Simulation summary

According to DFT (r2SCAN), the (0001) surface of Na3Sc8Zr3S16 (R3m) has a surface energy of 0.5 J/m². According to r2SCAN+rVV10, Rh2Ge3Te3 (Cc) has a theoretical density of 7.62 g/cm3, a formation energy with respect to competing phases of 120 meV per atom, an energy of cohesion of 4.22 eV per atom and a DOS at E$_F$ of 0.16 per eV per atom. At the DFT (r2SCAN) level, LiGdCu$_8$Cd$_2$Sn$_4$Se$_4$S$_{12}$ (#6) shows a theoretical density of 4.95 g/cm3, a formation energy with respect to competing phases of 54 meV per atom and an energy of cohesion of 3.66 eV per atom. At the DFT (r2SCAN) level, Ca$_5$Zn$_7$Mo$_6$O$_{30}$ (#1) shows a depth of the electron polaron state below the conduction band minimum of 1.75 eV, an energy gain on self-trapping of an excess electron of 0.80 eV and a self-trapping energy E$_{ST}$ of an electron polaron on a metal or metalloid atom of 0.80 eV.